Computed values

A neutral Mo vacancy (site 2 of 2) in TaWMo2S8 in Pmm2 (24-atom cell, from the pure elements) was studied in vdW-DF-cx (remark: doubtful: it includes the strain energy of another functional's geometry), where its E_f equals 6.8 eV.
A neutral vacant O site (Va_O) in rutile GeO2 in P42/mnm, #136 (24-atom cell, Ge-rich) was studied in WC (remark: doubtful: it includes the strain energy of another functional's geometry), where its E_f equals 2.0 eV.
A neutral vacant Hf site (Va_Hf) (4-fold site) in ordered Hf0.75Ti0.25O2 in I-42m, #121 (24-atom cell, from the pure elements) was studied in PBE (remark: doubtful: it includes the strain energy of another functional's geometry), where its E_f equals 16.6 eV.
A neutral W antisite on the Mo site (W_Mo) in ordered W0.5Mo0.5O3 in P4/nmm, #129 (32-atom cell, from the pure elements) was studied in r²SCAN (remark: doubtful: it includes the strain energy of another functional's geometry), where its E_f equals -0.9 eV.
Within r2SCAN+rVV10, a neutral Se antisite on the Ge site (Se_Ge) (site 3 of 4) in ordered GeS0.25Se0.75 in Pm, #6 (32-atom cell, from the pure elements) (remark: doubtful: it includes the strain energy of another functional's geometry) is found to have an E_f of 1.6 eV.
Within rSCAN, neutral interstitial F (F_i) in ordered Ga0.4Al0.6As in Cm, #8 (30-atom cell, from the pure elements) (remark: doubtful: it includes the strain energy of another functional's geometry) is found to have an E_f of -2.4 eV.
A neutral vacant Ga site (Va_Ga) in a sheet of ordered In0.5Ga0.5S0.5Se0.5 (36-atom cell, from the pure elements) was studied in r²SCAN, where its E_f equals 2.7 eV.
Within WC, a neutral Si antisite on the Ge site (Si_Ge) (next to 2 Ge and 2 Si) in ordered Sn0.25Si0.25Ge0.5 in Pmm2, #25 (32-atom cell, from the pure elements) (remark: doubtful: it includes the strain energy of another functional's geometry) is found to have an E_f of 0.0 eV.
Within PBE, a neutral vacant W site (Va_W) (site 3 of 3) in ordered W0.75Mo0.25O3 in P4, #75 (32-atom cell, from the pure elements) (remark: doubtful: it includes the strain energy of another functional's geometry) is found to have an E_f of 16.6 eV.
A neutral vacant Ni site (Va_Ni) in MgLa2Ni2 in P4/mbm, #127 (30-atom cell, from the pure elements) was studied in PET-OMat-S (machine-learned potential), where its E_f equals 0.7 eV.
Within MACE-MPA-0 (machine-learned potential), a neutral vacant Nb site (Va_Nb) in TiNbO4 in I-4m2, #119 (30-atom cell, from the pure elements) is found to have an E_f of 2.2 eV.
Within PBEsol, a neutral P-on-As antisite in In3P2As in I-4m2 (30-atom cell, from the pure elements) is found to have an E_f of 0.0 eV.
A neutral vacant O site (Va_O) (next to 1 Mg and 3 Zn) in ordered Mg0.5Zn0.5O in P3m1, #156 (36-atom cell, from the pure elements) was studied in SevenNet-0 (machine-learned potential), where its E_f equals 4.9 eV.
Within SevenNet-l3i5 (machine-learned potential), a neutral Ti-on-Pb antisite (site 2 of 2) in Pb2SnTiO6 in R3m (30-atom cell, from the pure elements) is found to have an E_f of -0.8 eV.
A neutral O interstitial (O_i) in rutile-type ZrO2 in P42/mnm, #136 (24-atom cell, Zr-rich) was studied in PET-OMat-S (machine-learned potential), where its E_f equals 6.4 eV.
Within SevenNet-l3i5 (machine-learned potential), a neutral K vacancy (site 1 of 2) in K3TaNb2O9 in Amm2 (30-atom cell, from the pure elements) is found to have an E_f of 4.1 eV.
Within PBEsol, a neutral vacant Ca site (Va_Ca) in cubic CaF2 (24-atom cell, Ca-rich) is found to have an E_f of 14.0 eV.
A neutral Se antisite on the S site (Se_S) (site 2 of 4) in ordered GaSe0.5S0.5 in P3m1, #156 (48-atom cell, from the pure elements) was studied in PBE+D3(BJ), where its E_f equals 0.3 eV.
Neutral interstitial Cu (Cu_i) in galena (PbS) (32-atom cell, Pb-rich) was studied in LDA (remark: doubtful: it includes the strain energy of another functional's geometry), where its E_f equals 0.8 eV.
Within rSCAN, a neutral Pb-on-S antisite (site 1 of 3) in Pb3Sn2S5 in C2/m (30-atom cell, from the pure elements) (remark: doubtful: it includes the strain energy of another functional's geometry) is found to have an E_f of 2.4 eV.
A neutral vacant Cl site (Va_Cl) in α-CsCl (32-atom cell, Cl-rich) was studied in MACE-MPA-0 (machine-learned potential), where its E_f equals 3.4 eV.
Within TPSS, neutral interstitial F (F_i) in LiIO3 in P3, #143 (30-atom cell, from the pure elements) (remark: doubtful: it includes the strain energy of another functional's geometry) is found to have an E_f of 0.6 eV.
Within PBEsol, a neutral vacant S site (Va_S) (site 3 of 3) in Sn3PtS7Se in R3m, #160 (24-atom cell, from the pure elements) is found to have an E_f of 1.9 eV.
Within optB88-vdW, a neutral vacant Cu site (Va_Cu) (site 2 of 2) in ordered CuGa0.5Al0.5S2 in I-4, #82 (under +2.25% of biaxial strain in the (001) plane, 32-atom cell, from the pure elements) (remark: doubtful: it includes the strain energy of another functional's geometry) is found to have an E_f of 0.8 eV.
A neutral Se vacancy in Hg3Zn3Se3Te2S in P31m (36-atom cell, from the pure elements) was studied in r2SCAN+SOC (remark: doubtful: it includes the strain energy of another functional's geometry), where its E_f equals 1.6 eV.
Within PBEsol, neutral interstitial Cu (Cu_i) in ordered Si0.5Ge0.5 in C2/m, #12 (under -1% of biaxial strain in the (11-20) plane ({110} on the underlying cubic axes), 36-atom cell, Si-rich) (remark: doubtful) is found to have an E_f of 1.4 eV.
Within MACE-MPA-0+D3(BJ) (machine-learned potential), neutral interstitial Li (Li_i) in β-MgCl2 (under +1% of biaxial strain in the (0001) plane, 27-atom cell, Mg-rich) is found to have an E_f of -1.1 eV.
Within r²SCAN, a neutral Zr vacancy in HfZr2CN2 in P-3m1 (24-atom cell, from the pure elements) (remark: doubtful: it includes the strain energy of another functional's geometry) is found to have an E_f of 4.4 eV.
Within PET-MAD-S 1.6 (machine-learned potential), a neutral Te antisite on the Se site (Te_Se) in PtSeTe in P3m1, #156 (27-atom cell, from the pure elements) (remark: doubtful: it includes the strain energy of another functional's geometry) is found to have an E_f of 0.2 eV.
A neutral Al vacancy in fluorite-type Al2Cu in Fm-3m (48-atom cell, Cu-rich) was studied in PW91 (remark: doubtful: it includes the strain energy of another functional's geometry), where its E_f equals 1.8 eV.
Within PET-OMat-S (machine-learned potential), a neutral vacant Al site (Va_Al) (site 1 of 3) in ordered In0.5Al0.5N in P3m1, #156 (36-atom cell, from the pure elements) is found to have an E_f of 8.2 eV.
A neutral vacant S site (Va_S) in Ga2S2Te in I41md, #109 (40-atom cell, from the pure elements) was studied in r²SCAN, where its E_f equals 2.6 eV.